Simulation summary

Zr3WN6 (space group Ia-3); r²SCAN+rVV10; shear modulus: 121 GPa; tensile modulus: 311 GPa
ordered ZnSn0.5Ge0.5Sb2 (space group I-4); r²SCAN; atomic volume: 30.0 Å³/atom
CrRh3 (space group P-6m2); r²SCAN; crystallographic density D_x: 11.06 g/cm3; formation energy with respect to competing phases: 107 meV per atom; atomisation energy per atom: 5.00 eV per atom; D(E_F): 1.26 per eV per atom
Mn2Al (space group I4/mmm); r²SCAN; crystallographic density D_x: 5.61 g/cm3; formation energy with respect to competing phases: 38 meV per atom; atomisation energy per atom: 3.54 eV per atom; D(E_F): 0.77 per eV per atom
zinc-blende CdSe (space group F-43m); r²SCAN+rVV10; highest AO figure of merit for longitudinal acoustic waves: 13.82 10⁻¹⁵ s³/kg; largest Brillouin scattering figure of merit n⁷p²/ρv: 20.9 10⁻⁹ m² s/kg; mean refractive index change per unit pressure: -6.77 10⁻³ per GPa; largest stress-optical coefficient: 32.5 per TPa
Ba2BiTaO6 (space group C2/m); r²SCAN; magnetic moment: 0.00 μB/atom
NaAuSn (space group Pnma); r²SCAN; shear modulus: 19 GPa; tensile modulus: 51 GPa
rutile tantalum dioxide (space group P42/mnm); G₀W₀@r²SCAN; quasiparticle band narrowing at the Fermi energy (G₀W₀ on top of r²SCAN): 0.00 %; width of the occupied bands in r²SCAN-based single-shot GW: 1.98 eV; Z(E_F) from r2SCAN-based G0W0: 0.652
Sc3PtZn2 (space group P-3m1); the Boltzmann equation for a metal (on r²SCAN's electron-phonon coupling, with PBEsol's spin-orbit correction); electron mean free path λ at 300 K (r2SCAN, with any SOC correction): 3.1 nm; r2SCAN electron-phonon resistivity at 300 K, SOC-corrected where applicable: 50.16 micro-ohm cm; electrical resistivity of a square nanowire 8 nm wide at 300 K (r2SCAN, with any SOC correction): 61.8 micro-ohm cm; Drude momentum relaxation time of electrons at 300 K in r2SCAN, with any spin-orbit coupling correction included: 6.6 fs; ρ_max/ρ_min over directions (r2SCAN, SOC-corrected where applicable): 1.39; r2SCAN electron-phonon resistivity at 300 K in the lowest-resistivity direction, including any SOC correction: 45.46 micro-ohm cm
(10-11)-oriented Nb2Mn3Al surface (space group P63/mmc); r²SCAN; E_surf: 2.37 J/m2
strontium metaborate (space group Pbcn); Boltzmann equation in the hybrid HSE06; fractional contribution of the wave-like channel to κ_ph at T = 300 K (BTE, HSE06 force constants): 6.87 %; ratio of largest to smallest principal lattice thermal conductivity at 300 K from the phonon Boltzmann equation at the HSE06 level: 4.42; lattice contribution to the thermal conductivity at 300 K, minimized over direction (Boltzmann equation, HSE06 hybrid functional): 2.16 W/(m K); mean ratio of phonon linewidth to phonon frequency at 300 K from the Boltzmann equation with HSE06 force constants: 4.01 %; average κ_L at 300 K (HSE06, BTE): 4.68 W/(m K); orientation-averaged phonon thermal conductivity at 300 K for a crystallite size of 20 nm, calculated with the HSE06 hybrid functional: 3.14 W/(m K)
In3Se2S2 (space group C2/m); r²SCAN with the coupling to phonons; linear specific heat coefficient γ_el (r2SCAN, incl. any SOC correction): 4.75 mJ/(mol K²)
aluminum monoselenide (space group R3m); r²SCAN+D4; crystallographic density D_x: 3.50 g/cm3; formation energy with respect to competing phases: 9 meV per atom
ordered Ba0.75Ca0.25O (space group Amm2); PBE0; calculated band-gap energy: 4.47 eV
YB2C2 (space group P4/mbm); GGA-PBEsol; lowest principal resistivity ρ_min at 300 K (phonon scattering only): 14.58 micro-ohm cm; maximum-to-minimum directional resistivity ratio: 1.02; electron-phonon resistivity at 77 K in the Ziman approximation: 1.00 micro-ohm cm; relative temperature coefficient of the electron-phonon resistivity, d(ln ρ)/dT, at 300 K: 0.476 % per K; τ_Drude(300 K): 12.3 fs; PBEsol plasma energy: 5.19 eV
LaMg2Bi2 (space group P-3m1); r²SCAN; B_0: 46 GPa
ScHfN2 (space group R-3m); r²SCAN; crystallographic density D_x: 9.10 g/cm3; formation energy with respect to competing phases: -3 meV per atom; atomisation energy per atom: 7.10 eV per atom; D(E_F): 0.22 per eV per atom
KIn5S8 (space group Cm); r²SCAN+rVV10; lightest principal electron mass: 0.19 m₀; maximum directional electron effective mass: 0.26 m₀; splitting between the lowest and next conduction bands at the conduction band minimum: 0.84 eV; minimum energy separation to the next conduction band for states near the CBM: 0.62 eV; absolute CBM offset between spin channels: 0.00 eV; m_h* along the lightest direction: 0.55 m₀
YZr4O9 (space group P1); r²SCAN; formation energy per atom: -3.64 eV per atom
Ca3Ta4O12 (space group Im-3m); r²SCAN; crystallographic density D_x: 6.91 g/cm3; formation energy with respect to competing phases: 100 meV per atom; atomisation energy per atom: 6.95 eV per atom; D(E_F): 0.18 per eV per atom
chalcopyrite BeSnAs2 (space group I-42d); r²SCANh; electronic contribution to the dielectric constant: 10.68; lowest zone-centre optical mode frequency: 86 1/cm; wavenumber of the highest vibrational mode at the Brillouin zone center with TO–LO splitting: 531 1/cm
pyrite-type CdS2 (space group Pa-3); r²SCAN; crystallographic density D_x: 4.59 g/cm3; formation energy with respect to competing phases: 51 meV per atom; atomisation energy per atom: 2.82 eV per atom
γ-lithium metaborate; r²SCANh; electronic contribution to the dielectric constant: 2.77; lowest zone-centre optical mode frequency: 311 1/cm; wavenumber of the highest vibrational mode at the Brillouin zone center with TO–LO splitting: 1231 1/cm
La3Ni4Ge4 (space group Immm); phonons alone in r²SCAN, at 300 K; electron mean free path λ at 300 K (r2SCAN, with any SOC correction): 2.6 nm; r2SCAN electron-phonon resistivity at 300 K, SOC-corrected where applicable: 78.48 micro-ohm cm